DFT results

Task: estimate the BEEF-vdW result for the Pd(Al) defect (site 3 of 3) in orthorhombic RuAl6 (Cmcm, No. 63) (1/24 substitution).
Answer: substitution energy -0.89 eV